Simulation summary

transition-state theory on rev-vdW-DF2//r2SCAN+rVV10 (no better than guessing on published processes) gives the initial uptake of tetrakis(dimethylamido)hafnium after the inhibitor acetic acid (100 Pa; a full layer wherever it stays) on bare W(110) versus β-Si3N4(0001) with 6.0 OH and 6.0 NH per nm² (precursor at 10 Pa) (remark: this method missed its lab check on sticking probabilities; first steps on ideal surfaces, not a film's selectivity; the slab has a lower form; this approach missed its lab check on selectivity; uptake on W(110) is rough) a log₁₀ of the uptake-rate ratio of W(110) to hydroxylated Si3N4 at 150 °C of -38.7, a log₁₀ of the uptake-rate ratio of W(110) to hydroxylated Si3N4 at 250 °C of -33.3 and a log₁₀ of the uptake-rate ratio of W(110) to hydroxylated Si3N4 at 350 °C of -29.3.